DFT results

## HfO₂(001) (monoclinic, clean surface), C atom (bonded to 2 C and O) of intact adsorbed hexafluoroacetylacetone (enol), coverage 0.95 per nm²
PBEsol ΔSCF on r2SCAN+rVV10 geometries results
remark: not checked against measurements; the surface is metastable, as it has a lower form; at best metastable, as a reacted form is lower; a bond of the surface opens
C 1s binding energy shift relative to C bonded to O and 2 C in gas-phase Hhfac (heavy-atom neighbors at 1.23, 1.43 and 1.54 Å): -1.85 eV

## SiO2 on the polar faces of 4H-SiC, C atom (bonded to 1 H at 1.09 Å and 3 Si at 1.85 to 1.86 Å; bonded to the added H; 3.9 Å into the 4H-SiC from the interface at the Si face (0001) of 4H-SiC) at a Si vacancy with added 2 H (charge -1; spin moment 1 μB; 3.4 Å into the 4H-SiC from the interface at the Si face (0001) of 4H-SiC) in a stack
r2SCAN ΔSCF on HSE06 geometries results
remark: atoms' shifts narrowly missed their lab check; one small model of the interface; the mean of any spin-split line
C 1s CLS vs. the mean BE inside defect-free 4H-SiC: -0.51 eV